Computed values

rev-vdW-DF2 predicts that B2NP (Pmm2) (remark: doubtful) has a direction-averaged hole mass mh (harmonic mean) of 0.479 m0. GGA-PBEsol gives GaSc2N3 (I4/mmm) (-2.4% uniaxial strain along [001]) a strain energy of 6.173 meV atom⁻¹ and an applied uniaxial stress (σ > 0 for tension) of -7.754 GPa. PBE+U predicts that CrNa2P2O8 (Pba2) has a unit cell dimension a of 8.272 Å, a lattice parameter b of 8.357 Å and a lattice parameter c of 5.164 Å. GGA-PBE predicts that Cu2Ru (I4/mmm) has a density of states within about 0.2 eV of the Fermi energy of 0.827 states/eV per atom and a mean Fermi velocity ⟨vF⟩ of 4.241 10⁵ m/s. r²SCAN gives PtGe (F-43m) (at 4 GPa) a density of states at the Fermi level of 0.401 states/eV per atom and a mean Fermi velocity ⟨vF⟩ of 9.980 10⁵ m/s. GGA-PBEsol predicts that FeBi2RuO6 (C2/m) has a magnetization M of 0.45 μB per atom. LDA predicts that c-boron phosphide has a one-third of the trace of the high-frequency dielectric tensor of 9.150, a zero-frequency electronic refractive index (directional average) of 3.025 and a birefringence Δn (ne − no) of 0.000. When it is measured, the electronic permittivity is 7.8 (300 K) and the refractive index is 3 (at 632.8 nm, 298 K, Brewster angle). r2SCAN+D3(BJ) predicts that Mg3P2 (magnesium phosphide) (P-3m1) has a c13 of 32.94 GPa, a c33 of 116.4 GPa, a c44 of 36.35 GPa, a polycrystalline Poisson's ratio ν (Hill average) of 0.290, an isotropic aggregate VP of 6.974 km s⁻¹ and a polycrystalline transverse sound velocity of 3.792 km s⁻¹.